DFT results

Task: estimate the RPBE//rev-vdW-DF2 result for an adlayer of NH2 on Rh(111) (1.01 nm² cell) (remark: lies above a mixture of thinner and denser layers in rev-vdW-DF2).
Answer: average formation energy per adsorbate at a coverage of 9.9 nm⁻², relative to gas-phase NH3 and H2 0.58 eV

Task: estimate the HSE06 ΔSCF on r2SCAN geometries result for Ir substituting for Zr in monoclinic zirconium dioxide (P21/c, #14) (charge -1, atom: Zr with 7 O at 2.05 to 2.31 Å, 3.7 Å from the defect) (remark: such values missed their lab check, which had only other elements).
Answer: Zr 3d core-level binding energy shift from the defect-free crystal -0.43 eV

Q: What does r²SCAN give for an O atom (bonded to 2 In and 1 Ga; 3.84 Å from the defect) at interstitial H (charge -1; as a hydroxyl; nearest metals Ga at 2.7 Å, Zn at 2.7 Å, In at 2.9 Å, In at 2.9 Å and In at 3.1 Å) in amorphous indium gallium zinc oxide with an atomic ratio of In:Ga:Zn = 2:2:1 (remark: such values missed their lab check; a learned potential made the glass; metals trap two of the electrons, and in HSE06 such forms are almost never as stable as charge +1)?
A: The oxygen-17 quadrupolar coupling C_Q is 5.08 MHz and the EFG asymmetry parameter η is 0.53.

Task: estimate the a collision-limit estimate on ωB97M-V//PBE0-D3(BJ) result for the gas-phase reaction Co(iPrCp)2 → Co(iPrCp) + iPrCp (remark: not checked against measurements; a ground state's spin is unsure).
Answer: upper-bound log10 k(p→∞) at 200 °C, with k in s⁻¹ -17.4, upper-bound log10 k(p→∞) at 300 °C, with k in s⁻¹ -10.6 and upper-bound log10 k(p→∞) at 400 °C, with k in s⁻¹ -5.8

Task: estimate the RPBE//rev-vdW-DF2 result for the reaction SiF3CH3* → SiF2CH3* + F* on Si-terminated MnP-type RhSi(011) (axes b < a < c) (remark: the reactant is unbound in this method, so this means little).
Answer: E_a from the adsorbed reactant 1.09 eV

Q: What does optB88-vdW on rev-vdW-DF2 geometries give for an ordered monolayer of the silanetriol C11H26O3Si (O-H* + R-Si(OH)3 → O-Si(OH)2R* + H2O, R = undecyl) on α-cristobalite SiO2(101) slab with a single-silanol surface coverage of 4.9 per nm² (areal density 2.45 nm⁻², 1-molecule supercell) (remark: this kind of calculation missed its lab check; such changes were mostly too negative; the silanes aren't cross-linked)?
A: The coating-induced work function change Δφ from the vacuum level shift under flat-band conditions is -0.02 eV.

Q: What does harmonic transition-state theory on rev-vdW-DF2 give for the reaction MoO(OH)* + H* → MoO* + H2O* on Mo/Si-terminated tetragonal MoSi2(110) (remark: this method missed its lab check on barriers; the saddle is only one stage's, and another may be higher; DFT didn't follow the whole path)?
A: The log10(k_f/s⁻¹) at 200 °C, per site at unit coverages is -8.5, the log10(k_f/s⁻¹) at 300 °C, per site at unit coverages is -4.7, the log10(k_f/s⁻¹) at 400 °C, per site at unit coverages is -2.0 and the log10 of the site-normalized backward rate constant in s⁻¹ at unit coverages, 300 °C is 9.9.

Task: estimate the r2SCAN+rVV10 result for the P21/c monoclinic phase of Hf0.5Zr0.5O2 with Al dopants on 3.12% of cation sites and Ta co-dopants on 3.12% (relaxed lattice parameters and positions (zero stress), one Hf15Zr15AlTaO64 SQS, no configurational averaging).
Answer: ε_r^S (static, mean) 18.8, lowest eigenvalue of the clamped static dielectric tensor 15.4, median principal value of the static relative permittivity tensor, constant strain 19.7 and largest eigenvalue of the static dielectric tensor at fixed strain 21.3